Relaxed structures from a DFT study of the aqueous cleavage of the Si-N bond of Si(OPO(OH)2)(OH)2-NHSiH3 (a cluster model of nitride in phosphoric acid) by H3PO4 with H3O⁺; 3 further explicit waters, its parts already together

They can include metastable forms and fragments. Learned potentials proposed many of the starting structures.

The reactants' complex (20 H, 1 N, 14 O, 2 P and 2 Si atoms, charge +1, singlet), relaxed in B3LYP-D4 in a continuum of water:
39
pbc="F F F"
O -1.246 -2.085 -0.506
P -1.434 -0.642 -0.837
O -2.41 0.142 0.065
O -1.938 -0.467 -2.302
O -0.027 0.078 -0.769
Si 0.816 1.436 -0.422
O 2.376 1.073 -0.403
O 0.21 2.258 0.812
N 0.596 2.514 -1.858
Si 1.676 2.196 -3.328
O 1.153 -2.966 -0.02
P 1.987 -2.27 1.105
O 2.825 -3.444 1.759
O 0.977 -1.707 2.165
O 2.948 -1.229 0.669
O 0.243 0.849 3.043
O -2.296 -0.091 2.539
O -2.001 2.077 -2.942
O -1.397 -2.685 2.181
H -1.458 0.334 2.841
H -2.023 0.492 -2.611
H 2.655 0.19 -0.007
H 0.223 1.823 1.715
H 0.7 3.5 -1.57
H 1.048 2.952 -4.426
H 3.012 2.699 -2.972
H 1.625 0.739 -3.532
H 0.233 -2.597 -0.239
H 2.307 -4.216 2.05
H 0.064 -2.166 2.238
H -0.401 2.446 -2.189
H 0.636 1.185 3.863
H 0.693 0 2.841
H -2.125 -1.054 2.638
H -2.343 0.054 1.128
H -2.063 2.292 -3.887
H -2.736 2.551 -2.518
H -1.57 -3.591 2.481
H -1.538 -2.669 1.206

The products' complex (20 H, 1 N, 14 O, 2 P and 2 Si atoms, charge +1, singlet), relaxed in B3LYP-D4 in a continuum of water:
39
pbc="F F F"
O -0.868 1.831 2.207
P -1.934 0.921 1.647
O -1.709 -0.557 1.827
O -3.356 1.25 2.264
O -2.104 1.259 0.1
Si -1.335 0.901 -1.312
O -2.057 -0.342 -2.039
O -1.317 2.193 -2.27
N 0.873 -2.751 -0.637
Si 1.185 -2.901 -2.436
O 2.502 1.403 -1.273
P 1.535 0.865 -0.178
O 1.214 2.078 0.745
O 2.1 -0.335 0.503
O 0.198 0.454 -0.897
O 0.709 0.775 4.205
O 1.209 3.126 -2.785
O -1.871 -2.318 -0.217
O 0.682 -1.167 2.565
H 1.361 -1.933 -0.216
H -3.597 2.194 2.267
H -2.118 -1.168 -1.491
H 1.345 4.052 -2.521
H -0.153 -2.634 -0.431
H 0.74 -1.627 -3.024
H 2.636 -3.123 -2.576
H 0.382 -4.054 -2.879
H 2.094 2.101 -1.881
H -2.49 -3.056 -0.115
H 1.548 1.26 4.261
H 0.131 1.31 3.609
H 1.443 3.091 -3.728
H -0.277 -1.007 2.239
H 0.804 -0.443 3.295
H 1.283 -0.89 1.802
H -1.932 -1.777 0.609
H 0.406 1.995 1.376
H -0.446 2.602 -2.503
H 1.186 -3.579 -0.112

An intermediate (20 H, 1 N, 14 O, 2 P and 2 Si atoms, charge +1, singlet), relaxed in B3LYP-D4 in a continuum of water:
39
pbc="F F F"
O -1.439 -1.642 0.008
P -1.459 -0.621 -1.192
O -2.576 0.349 -1.029
O -1.555 -1.415 -2.529
O -0.043 0.04 -1.22
Si 0.904 1.089 -0.303
O 2.27 1.699 -0.998
O 0.21 1.597 1.119
N -0.02 2.6 -1.175
Si 0.346 2.887 -2.929
O 0.935 -2.607 0.135
P 1.939 -1.714 0.795
O 3.365 -2.212 0.334
O 1.946 -1.827 2.358
O 1.802 -0.222 0.466
O 0.469 -3.021 -2.59
O -2.44 1.527 1.279
O -2.234 -0.697 2.538
O 0.319 -0.05 3.312
H -1.453 1.74 1.259
H -0.792 -2.094 -2.642
H 3.082 1.195 -0.841
H 0.395 1.058 1.927
H 0.213 3.449 -0.643
H 1.507 3.793 -2.992
H 0.609 1.587 -3.569
H -0.853 3.525 -3.514
H -0.544 -2.12 0.112
H 4.122 -1.72 0.699
H 1.323 -1.167 2.816
H -1.033 2.488 -1.045
H 0.248 -3.954 -2.736
H 0.762 -2.964 -1.651
H -2.489 0.704 1.889
H -2.627 1.146 0.349
H -2.068 -1.231 1.73
H -2.95 -1.133 3.025
H -0.622 -0.335 3.226
H 0.432 0.275 4.219

An intermediate (20 H, 1 N, 14 O, 2 P and 2 Si atoms, charge +1, singlet), relaxed in B3LYP-D4 in a continuum of water:
39
pbc="F F F"
O -2.28 -0.518 -1.359
P -2.014 0.557 -0.365
O -2.89 1.82 -0.595
O -2.287 0.13 1.122
O -0.541 1.08 -0.428
Si 1.087 0.763 -0.426
O 1.092 0.57 1.415
O 2.098 2.048 -0.338
N 1.147 0.909 -2.348
Si 2.614 0.211 -3.173
O 1.126 -2.017 1.542
P 1.576 -2.227 0.118
O 0.798 -3.177 -0.745
O 3.108 -2.65 0.176
O 1.595 -0.804 -0.601
O -0.746 1.977 2.61
O -1.709 -2.937 -0.671
O -1.53 -2.236 1.846
O -2.019 3.767 0.835
H -2.605 2.639 -0.038
H -1.993 -0.797 1.422
H 0.432 1.126 1.947
H 2.415 2.305 0.541
H 1.03 1.899 -2.601
H 2.782 0.959 -4.436
H 2.324 -1.211 -3.425
H 3.769 0.406 -2.28
H 1.055 -0.391 1.715
H -1.811 -2.845 0.325
H 3.486 -2.936 -0.674
H 0.309 0.449 -2.727
H -0.687 2.111 3.57
H -1.476 1.343 2.464
H -1.944 -2.008 -1.024
H -0.678 -3.056 -0.785
H -0.535 -2.225 1.881
H -1.857 -2.619 2.675
H -2.706 4.288 1.28
H -1.537 3.299 1.555

An intermediate (20 H, 1 N, 14 O, 2 P and 2 Si atoms, charge +1, singlet), relaxed in B3LYP-D4 in a continuum of water:
39
pbc="F F F"
O -3.632 0.338 0.139
P -2.5 0.961 0.862
O -2.868 2.382 1.404
O -1.996 0.169 2.115
O -1.268 1.145 -0.097
Si 0.368 0.98 -0.317
O 0.775 1.447 1.386
O 1.262 2.264 -0.801
N -0.002 0.442 -2.173
Si 1.337 -0.308 -3.159
O -0.387 -1.83 1.691
P 0.408 -1.962 0.432
O -0.387 -2.566 -0.758
O 1.656 -2.851 0.643
O 0.962 -0.556 -0.038
O 1.124 -0.176 3.323
O -2.733 -1.8 -1.351
O 3.422 -3.086 -1.183
O -0.628 3.534 2.281
H -2.09 2.891 1.783
H -1.439 -0.658 1.948
H 0.905 0.786 2.167
H 1.275 2.548 -1.726
H -0.394 1.251 -2.674
H 1.047 -0.004 -4.575
H 1.315 -1.754 -2.893
H 2.595 0.324 -2.719
H 0.348 2.278 1.745
H -2.787 -1.547 -2.286
H 2.346 -2.927 -0.118
H -0.79 -0.22 -2.137
H 0.579 -0.928 3.005
H 0.686 0.141 4.129
H -1.342 -2.217 -0.967
H -3.09 -1.029 -0.844
H 3.017 -3.278 -2.045
H 3.905 -2.254 -1.315
H -0.422 4.396 1.883
H -0.577 3.673 3.242
